Calculated properties

* Ge₄H, 2D form: hybrid DFT (HSE06) calculated band gap 0.80 eV
* trigonal ordered ZnS₀.₇₅Se₀.₂₅ (space group P3m1, no. 156): DFT (PBEsol) calculated band gap 1.56 eV
* trigonal ordered CdS₀.₅Se₀.₅ (space group P3m1, no. 156), (112̄0) facet, 6.4-Å-thick slab: PBE+D3(BJ) calculated band gap 1.85 eV
* ordered Ga₀.₅Al₀.₅N, slab model of the (112̄0) surface, around 8 angstroms thick, outermost aluminum swapped out for scandium: DFT (PBEsol) calculated band gap 2.10 eV
* triclinic ordered Ga₀.₂Al₀.₈As₀.₄P₀.₆ (space group P1, no. 1): HSE06@PBE calculated band gap 2.17 eV
* Sc2InN3 (space group I4/mmm): PBE+rVV10L calculated band gap 0.54 eV
* SnGeN2 (space group Ima2), (010) surface, 7.7 Å film: HSE06+D3(BJ) calculated band gap 2.09 eV
* MgZnSSe (space group R3m), (11-20) surface, 6.0 Å film: DFT (PBEsol) calculated band gap 2.47 eV